## α-alumina, C_O–Y_Al center, charge -1, spin 1/2, about C1 symmetry, nucleus: Y with 5 O at 2.07 to 2.29 Å and 1 C at 2.20 Å, part of the defect, 2.2 Å from the atom with the most spin
DFT-HSE06 results
remark: the isotropic part lacks core polarization
isotropic hyperfine constant a of yttrium-89: -93.0 MHz
Y-89 axial HFCC b (A∥ = a_iso + 2b): -10.9 MHz

## low-density a-InGaZnO4 (5.24 g/cm³) with interstitial H, mean across samples
HSE06 + transition-state theory with r2SCAN prefactors results
remark: a learned potential made the glass; the activation energy is too high, to judge by measurements
log₁₀ Dq (cm² s⁻¹), q = +1, at 100 °C: -17.5
log₁₀ Dq (cm² s⁻¹), q = +1, at 200 °C: -14.3
log₁₀ Dq (cm² s⁻¹), q = +1, at 300 °C: -12.1
log₁₀ Dq (cm² s⁻¹), q = +1, at 400 °C: -10.7

## P42/nmc Hf0.5Zr0.5O2 containing 3.12% uncompensated V_O per O site, epitaxially strained to the (001) plane of the polar phase at -2% biaxial strain, in its own lowest-energy orientation, single Hf16Zr16O62 SQS
r2SCAN+rVV10 results
remark: this method missed its lab check
energy relative to the polar o-phase (Pca2_1) film: 33.2 meV per formula unit

## aqueous Ti(OH)3-OTi(OH)3 + HF2⁻ reaction (Ti–O cleavage, TiO2 cluster model), 1 M etchant, 4 more waters treated explicitly, bond from the metal to the incoming group forms first
r2SCAN-D4/SMD//B3LYP-D4 results
remark: this method missed its lab check; the change with temperature is unreliable; the metal has fewer neighbors than in many solids, so may react far more easily than its film; the metal may hold too few waters; ωB97M-V's barriers on metals are below measured ones; forms with a further bridge, which can be much lower, were left out
base-10 logarithm of the per-bond Eyring rate in s⁻¹ at 80 °C and an etchant concentration of 1 mol L⁻¹: 6.1

## HgI2 (solid), I41/amd, layered, Z(primitive) = 8
PBE0-D4//rev-vdW-DF2 results
remark: the same calculation in rev-vdW-DF2 missed its lab check on differences between like compounds; melting and decomposition are ignored
log10 of the vapor pressure in Pa at 25 °C: -3.6
log10 of the vapor pressure in Pa at 75 °C: -1.2
log10 of the vapor pressure in Pa at 125 °C: 0.5
log10 of the vapor pressure in Pa at 175 °C: 1.9
T_subl at p_sat = 1 Torr: 458 K

## elementary step SiI2* + * → SiI* + I* on Mo5Si3(110) with Si termination
harmonic transition-state theory on optB88-vdW//rev-vdW-DF2 results
remark: the same calculation in rev-vdW-DF2 missed its lab check on barriers
base-10 logarithm of the forward reaction rate constant in s⁻¹ at 200 °C: 9.0
base-10 logarithm of the forward reaction rate constant in s⁻¹ at 300 °C: 9.6
base-10 logarithm of the forward reaction rate constant in s⁻¹ at 400 °C: 10.0
log10(k_rev/s⁻¹) at 300 °C, per site at unit coverages: 4.5
log10 of the reactive uptake coefficient per gas-surface collision at T = 300 °C: 0.0

## amorphous gallium-zinc oxide (1:1 Ga:Zn), O atom (bonded to 2 Ga and 1 Zn; 3.62 Å from the defect) at an O vacancy (charge 0; the missing O was bonded to 4 Zn; nearest metals Zn at 1.8 Å, Zn at 1.8 Å, Zn at 1.9 Å, Zn at 3.0 Å and Ga at 3.3 Å)
LAK on r2SCAN geometries results
remark: such values missed their lab check; a learned potential made the glass
C_Q (e²qQ/h) of ¹⁷O: 5.40 MHz

## Mn diffusing along the (11-22)[1-100] STGB of hcp Ru
RPBE results
remark: the same calculation in r2SCAN missed its lab check
Mn–V pair migration energy along [1-100] (Ru sites): 1.73 eV
Mn–V pair migration energy along [11-2-3] (Ru sites): 1.10 eV
activation energy for migration of the Mn interstitial or interstitialcy along [1-100]: 2.32 eV
activation energy for migration of the Mn interstitial or interstitialcy along [11-2-3]: 2.14 eV

## protonolysis reaction W(CH3O)Cl5(g) + CH3OH(g) → W(CH3O)2Cl4(g) + HCl(g)
transition-state theory with Eckart tunneling on ωB97M-V//ωB97X-D3(BJ) (ωB97X-V for some structures) results
remark: this method missed its lab check on rates; part of the path wasn't followed, so the barrier may be higher
log₁₀ of the second-order rate constant (cm³ molecule⁻¹ s⁻¹) in the infinite-pressure limit at 100 °C: -23.6
log₁₀ of the second-order rate constant (cm³ molecule⁻¹ s⁻¹) in the infinite-pressure limit at 200 °C: -21.8
log₁₀ of the second-order rate constant (cm³ molecule⁻¹ s⁻¹) in the infinite-pressure limit at 300 °C: -20.6
log₁₀ of the second-order rate constant (cm³ molecule⁻¹ s⁻¹) in the infinite-pressure limit at 400 °C: -19.8

## adlayer of vtms on Al/Cu-terminated θ-CuAl2(101), 1.88 nm² cell, vtms: vinyltrimethylsilane, SiC5H12
rev-vdW-DF2 results
remark: not checked against measurements; the surface itself rearranges; a forced packing, past saturation
average adsorption energy per adsorbate at a coverage of 3.7 nm⁻² (negative if bound): -0.35 eV
average adsorption energy per adsorbate at a coverage of 4.3 nm⁻² (negative if bound): 0.08 eV

## In-Ga-Zn oxide (amorphous, 1:4:1 metal atomic ratio), O atom (bonded to 2 Ga and 1 Zn; to 1 In, 2 Ga and 1 Zn without the defect; 2.42 Å from the defect) at interstitial H (charge +1; as a hydroxyl; nearest metals Zn at 2.5 Å, Ga at 2.6 Å, In at 2.6 Å, Ga at 2.8 Å and Ga at 2.8 Å)
LAK on r2SCAN geometries results
remark: such values missed their lab check; a learned potential made the glass; includes a lasting rearrangement of the glass
C_Q (e²qQ/h) of ¹⁷O: 3.02 MHz

## the aqueous cleavage of the Si-Si bond of SiF3-Si(SiH3)2GeH3 (a cluster model of SiGe) by F⁻, 3 further explicit waters, etchant at 1 mol/L, associative path
r2SCAN-D4/SMD//B3LYP-D4 results
remark: this method missed its lab check; the vibrations don't confirm a saddle
Gibbs energy of activation at 25 °C taken as the largest increase from the reactants or any preceding minimum: 35.1 kJ mol⁻¹
base-10 logarithm of the per-bond Eyring rate in s⁻¹ at 25 °C and an etchant concentration of 1 mol L⁻¹: 6.6

## clean Ir(111), band of the wag of CH2 bonded to C and Ir (mixed with the rock of CH3 bonded to C; one mode per cell) at the reacting site before the step Et* + H* → C2H6 (earlier: C2H6 dissociates at a bond to H), A_cell = 1.0 nm²
rev-vdW-DF2 results
remark: not checked against measurements
integrated IR absorption intensity per cell, polarised along the surface normal: 6.4 km/mol

## tetragonal strontium titanate, point defect Mo_Ti, total magnetization (μB): 1 for q = +1, 2 for q = 0
DFT-r2SCAN results
remark: the carrier changes its orbital on the way; depends on the cell's size; may include a distortion of the host itself; such barriers missed their lab check, and real ones can be far lower
classical electron-capture energy barrier from the crossing of the configuration-coordinate curves, initial charge +1: 0.07 eV

## AlN(0001) with 0.75 F per top-layer Al atom, C atom (bonded to H and 2 C; one of 3 alike) of intact adsorbed pyridine, adsorbate coverage of 1.00 per nm²
PBEsol ΔSCF on r2SCAN+rVV10 geometries results
remark: not checked against measurements; the slab has an unscreened polarization field; a bond of the surface opens
core-level C 1s binding-energy shift relative to C bonded to H and 2 C in gaseous pyridine, a mean over 3 such atoms: -0.06 eV

## homogeneous gas reaction in which Si(CH2CH3)2(CH3)2 and Zn(C2H5)2 swap ligands to yield Si(CH2CH3)3(CH3) and Zn(C2H5)(CH3)
ωB97M-V//ωB97X-D3(BJ) results
Eckart tunneling correction factor for the highest transition state at 100 °C: 1
Eckart tunneling correction factor for the highest transition state at 200 °C: 1
Eckart tunneling correction factor for the highest transition state at 300 °C: 1
Eckart tunneling correction factor for the highest transition state at 400 °C: 1

## shorted capacitor of wurtzite Al0.67Sc0.33N (0001) on Mo(110) and under Ti-ended TiN(111), 8 cation planes thick, ordered alloy with zigzag chains of the rarer cation, bcc Mo and rock-salt TiN strained to fit the film, abrupt single-domain model
PBEsol on r2SCAN+rVV10 geometries results
remark: not checked against measurements; the top electrode is strained by up to 5.6%
ΦBn(P↑) − ΦBn(P↓), averaged over both interfaces: 0.34 eV
up-polarity energy with respect to down polarity: 0.87 J m-2

## gaseous Pd(O2CH), name: (formato)palladium
G0W0@ωB97X-D3(BJ)//ωB97X-D3(BJ) results
remark: not checked against measurements
binding energy of occupied level 13 counted down from the HOMO, degenerate levels counted once: 14.9 eV
binding energy of occupied level 14 counted down from the HOMO, degenerate levels counted once: 15.7 eV
binding energy of occupied level 15 counted down from the HOMO, degenerate levels counted once: 16.5 eV
binding energy of occupied level 16 counted down from the HOMO, degenerate levels counted once: 19.7 eV
binding energy of occupied level 17 counted down from the HOMO, degenerate levels counted once: 30.0 eV
binding energy of occupied level 18 counted down from the HOMO, degenerate levels counted once: 32.9 eV

## RuSi (space group Pm-3m), Mn migration by the vacancy mechanism, on Si's site, paired with a vacancy of Si
PBEsol on r2SCAN geometries results
remark: not checked against measurements; may not be converged with the cell's size
solute–vacancy binding energy (positive = attractive): -0.09 eV

## amorphous In-Ga-Zn oxide (In:Ga:Zn = 3:1:1), In atom (bonded to 5 O; 2.82 Å from the defect) at an O vacancy (charge +2; the missing O was bonded to 1 In and 2 Ga; nearest metals Ga at 2.1 Å, Ga at 2.2 Å, In at 2.8 Å, In at 3.4 Å and In at 3.5 Å)
HSE06 on r2SCAN geometries results
remark: such values missed their lab check, which had only other elements; a learned potential made the glass
¹¹⁵In NQCC (C_Q): 304 MHz

## aq. reaction producing ZnCl(OH)(H2O)2 + SeH2 from HCl + Zn(OH)(SeH)(H2O)2, undissociated solutes at 1 mol L⁻¹ in pure water, no explicit solvent molecules
PBE0-D3(BJ)/SMD//B3LYP-D4 results
remark: checked against only a few measurements
ΔG at 25 °C: -38.8 kJ mol⁻¹

## Si dangling bond (backed by three C) with added NH2 near the interface of SiO2 on the polar faces of 4H-SiC (model 3), depth 0.7 Å in the 4H-SiC, SiO2 on Si-face (0001), interface 1
DFT-r2SCAN results
remark: one site in one model; the site was built around H, so may be tight; a lower structure may be missing; its depth differs with its charge; not checked against measurements
binding energy (positive if bound) relative to a free NH2 radical, charge 0 before and after: 4.48 eV
binding energy (positive if bound) relative to a free NH2 radical (Fermi level at the VBM of 4H-SiC): 3.41 eV
binding energy (positive if bound) relative to a free NH2 radical (Fermi level at mid-gap of 4H-SiC): 4.48 eV
binding energy (positive if bound) relative to a free NH2 radical (Fermi level at the CBM of 4H-SiC): 4.32 eV

## Ge(111), with one H on each top Ge atom, etch step (*Ge)SiCl3 + HF(g) → *GeH + SiCl3F(g) (HF breaking the last Si-Ge back bond), 1.25 nm² cell
HSE06-D3(BJ)//r2SCAN+rVV10 results
remark: r2SCAN+rVV10 missed its lab check on barriers
activation energy from the adsorbed state: 1.98 eV
ΔETS vs. isolated reactants: 1.79 eV
activation energy of the reverse reaction starting from the adsorbed products: 2.59 eV

## H-terminated Si(001)-(2×1), band of the twist of BH2 bonded to two Ge (one mode per cell) at the reacting site after the step BH3(g) + H* → BH2* + H2(g) (at a surface Ge atom next to Ge), A_cell = 2.4 nm²
r2SCAN+rVV10 results
remark: not checked against measurements; the product may have lower forms
integrated IR absorption intensity per cell, polarised along the surface normal: 0.0 km/mol

## amorphous In-Ga-Zn oxide (In:Ga:Zn = 5:1:6), O atom (neighbours Zn at 1.95 Å (which has 4 O), Zn at 2.18 Å (5 O), Zn at 2.21 Å (5 O), In at 2.29 Å (6 O)), defect-free, quenched sample 5, 1 eV broadening, energy scale calibrated to ZnO's measured peak
r2SCAN with half a core hole results
remark: such values missed their lab check; a learned potential made the glass
X-ray absorption onset E_onset at the O K edge (0.25 Mb criterion): 531.20 eV
centroid energy of the O K-edge absorption spectrum between 528 and 548 eV: 538.09 eV
E_peak (O K-edge XAS, peak 1 of 4): 534.9 eV
energy of the 2nd of 4 maxima in the oxygen K-edge X-ray absorption spectrum: 536.9 eV
O K-edge XAS peak energy E_peak (3rd of 4): 538.9 eV
photon energy of the 4th of 4 absorption maxima at the oxygen K edge: 544.0 eV

## Aurivillius-phase strontium bismuth tantalate (space group Cmc21), point defect Ir_Ta
DFT-r2SCAN results
remark: the spin is unsure
N_unpaired (q = -2): 0.0
Ir local moment for q = +3 (PAW sphere): 0.62 μB
Ir local moment for q = +2 (PAW sphere): 1.02 μB
Ir local moment for q = +1 (PAW sphere): 1.47 μB
Ir local moment for q = 0 (PAW sphere): 1.07 μB
Ir local moment for q = -1 (PAW sphere): 0.62 μB

## clean 4H-SiC (11-20), C atom (in CH3; bonded to 3 H, and to Si of the surface) of reacted GaMe3 (split into C2H6Ga (on C) and CH3 (on Si)), adsorbate coverage of 0.93 per nm²
HSE06 ΔSCF on r2SCAN+rVV10 geometries results
remark: its lab check passed, but had no case like this; other products may be lower
C 1s binding energy (referenced to the vacuum level of the adsorbate-free surface, calibrated to one measured line): 288.71 eV
C 1s binding energy shift relative to the substrate peak: 0.81 eV

## zinc blende AlN with Be on 4.17% of the cation sites and Zr on 4.17% of the cation sites, stress-free, one quasi-random Al44Be2Zr2N48 cell
DFT (LDA) results
remark: the same calculation in HSE06 missed its lab check
calculated bandgap (counting any defect levels): 2.62 eV

## α-cristobalite SiO2(101) with 4.9 single silanols per nm², band of the O-H stretch of OH bonded to Zn (one mode per cell) at the reacting site before the step Zn-O-H* + Hf(NMe2)4 → Zn-O-Hf(NMe2)3* + HNMe2 (earlier: ZnMe2 binds at O-H and loses Me as CH4, then H2O replaces the grafted group's Me with OH, releasing CH4), 1.6 nm² cell
rev-vdW-DF2 results
d_avg of the bonds involved in the stretching mode: 0.971 Å

## amorphous indium-zinc oxide (1:2 In:Zn), O atom (bonded to 1 In and 3 Zn; 3.30 Å from the defect) at an O vacancy with one H 2.9 Å away (charge -1; as H on metal; the missing O was bonded to 1 In and 3 Zn; the metals nearest to the vacant site are Zn at 1.5 Å, Zn at 1.6 Å, Zn at 1.9 Å, In at 2.7 Å and In at 2.9 Å)
DFT-r2SCAN results
remark: such values missed their lab check; a learned potential made the glass; metals trap two of the electrons, and in HSE06 such forms are almost never as stable as charge +1
C_Q (e²qQ/h) of ¹⁷O: -1.90 MHz
electric field gradient asymmetry parameter: 0.45

## amorphous In-Ga oxide (In:Ga = 2:1), In atom (neighbours O at 2.12, 2.14, 2.17, 2.23, 2.23 and 2.43 Å; nearest metal Ga at 3.13 Å; 4.7 Å from the defect) at an O vacancy (charge +1; the missing O was bonded to 2 In and 1 Ga; nearest metals Ga at 1.8 Å, In at 2.1 Å, In at 2.3 Å, In at 3.2 Å and Ga at 3.3 Å)
DFT-r2SCAN results
remark: a learned potential made the glass; the structure isn't a minimum in HSE06; it may ionize in a larger cell; this form is never the stable one in HSE06
site-projected s spin magnetisation (PAW sphere): 0.005 electrons
p-projected spin density integrated over the atomic PAW sphere: 0.001 electrons
l = 2 spin population in the atom's PAW augmentation sphere: 0.000 electrons

## vacancy-compensated Ba-doped Pca2₁ Hf0.5Zr0.5O2, Ba on 3.12% of cation sites and vacancies on 1.56% of O sites, film orientation (001), biaxial strain +3%, one Zr16Hf15BaO63 SQS, switching path: uniform, via Pbcm, oxygen through the cation planes
HSE06 on r2SCAN+rVV10 geometries results
calculated bandgap (at the transition state): 4.47 eV